Computed values

r2SCAN gives monoclinic Sc$_6$SbAs$_2$Te$_3$ (No. 12) a formation energy of -1.41 eV per atom.